Calculated properties

monoclinic niobium diarsenide (001) grown on orthorhombic AlGaN2 (110) [wurtzite (10-10)], coincidence cell 3 was studied in r²SCAN+rVV10, where its shortest distance across equals 2.10 Å and its interface dipole equals -0.140 eV.
Within r²SCAN+rVV10, Pmmn Cu3Al(100) on Fm-3m CaF2(111) is found to have a shortest distance across of 1.89 Å and an interface dipole of 1.51 eV.
Within r²SCAN+rVV10, trigonal titanium ditelluride (0001) grown on trigonal BaMg2Sb2 (0001) is found to have a shortest distance across of 3.01 Å and an interface dipole of 0.549 eV.
hexagonal niobium disilicide (0001) grown on cubic germanium (111) was studied in r²SCAN+rVV10, where its shortest distance across equals 2.51 Å and its interface dipole equals -0.930 eV.